First-principles data

WC gives NaCd2 [Fd-3m] an electronic DOS in a window of about ±0.2 eV centered on the Fermi energy of 0.338 states/eV per atom.